crystal  space group  method  remark  enthalpy of formation [eV per atom]
Ba3CaTe4  Cmmm  DFT-PBEsol  -  -1.73
SrMg3Ga  Cmcm  DFT-PBEsol  -  -0.15
Ti2VB2  P4/mbm  rev-vdW-DF2  -  -0.65
ordered In0.8Ga0.2As  Imm2  SevenNet-l3i5 (machine-learned potential)  -  -0.25
Pt2CuAl  P4/mmm  r2SCAN+rVV10  -  -0.74
TaW4  I4/m  SG4  -  -0.08
BeZn3Te4  P-43m  r2SCAN+D3(BJ)-ATM  -  -0.51
Pt10InSn  C2/m  DFT-PBEsol  -  -0.22
CaMgYWO6  Cm  SCAN  doubtful: it includes the strain energy of another functional's geometry  -2.94
La2PtSn3  Imm2  PET-OMAD-S (machine-learned potential)  -  -0.80
BaSr4Te5  C2/m  DFT-PBEsol  -  -1.75
Ag10PtAu  Fmmm  BEEF-vdW  -  -0.02